## 4H-silicon carbide, phosphorus atom occupying a silicon lattice site paired with a vanadium atom occupying a silicon lattice site, 4H polytype, charge 0, spin 1, on the quasi-cubic site of Si and the quasi-cubic site of Si, about C1 symmetry, nucleus: Si with 4 C at 1.85 to 1.90 Å, 3.04 Å from the atom with the most spin
HSE06 results
remark: the isotropic part lacks core polarization
A_iso(²⁹Si): -15.8 MHz
²⁹Si dipolar hyperfine coupling T (A∥ = a_iso + 2T): -0.85 MHz

## silicon (Si), substitutional gold impurity paired with a substitutional antimony impurity, charge -1, spin 1/2, about Cs symmetry, nucleus: Si with 4 Si at 2.36 to 2.37 Å, 5.89 Å from the atom with the most spin, mean of 2 alike
PBEsol on HSE06 geometries results
remark: the isotropic part lacks core polarization
A_iso(²⁹Si): -34.2 MHz
²⁹Si dipolar hyperfine coupling T (A∥ = a_iso + 2T): -3.66 MHz